First-principles data

LAK on r²SCAN geometries predicts that an In atom (neighbours O at 2.05, 2.11, 2.11, 2.21 and 2.38 Å; nearest metal Ga at 3.02 Å; 2.8 Å from the defect) at an O vacancy holding one H (charge 0; as H on metal; the missing O was bonded to 3 In and 1 Zn; nearest metals In at 2.1 Å, Zn at 2.3 Å, In at 2.5 Å, In at 2.8 Å and Ga at 3.0 Å) in amorphous InGaZnO4 (a-InGaZnO4) (remark: not checked against measurements; a learned potential made the glass; the isotropic part lacks core polarization; this form is never the stable one in HSE06) has an isotropic hyperfine parameter a for In-115 of 112 MHz, a smallest-magnitude eigenvalue of the In-115 hyperfine matrix of 109 MHz, a ¹¹⁵In A-tensor principal value (middle by absolute value) of 109 MHz and a principal value of A(¹¹⁵In) with the largest magnitude of 118 MHz. transition-state theory on HSE06-D3(BJ)//r²SCAN+rVV10 predicts that the etch step (*O)SiF3 + HF(g) → *OH + SiF4(g) (HF breaking the last Si-O back bond, with a neighbouring group of the surface as the proton's relay; once the site has reacted with 2 HF) on α-cristobalite SiO2(101) with 4.9 single silanols per nm² (1.63 nm² cell) (remark: r2SCAN+rVV10 missed its lab check on barriers) has a log10 of the pseudo-first-order rate constant in s⁻¹ per free site, from the gas at 1 Torr and 250 °C of -10.8, a log10 of the pseudo-first-order rate constant in s⁻¹ per free site, from the gas at 1 Torr and 600 °C of -6.3, a log10(k/s⁻¹) from the adsorbed state at 25 °C of -19.7, a log10(k/s⁻¹) from the adsorbed state at 250 °C of -6.9 and a log10(k/s⁻¹) from the adsorbed state at 600 °C of -0.1.